Calculated properties

Sn3GeO8 in P21/c by HSE06 -> calculated Eg (direct) 2.90 eV, calculated E_gap with SO coupling 2.91 eV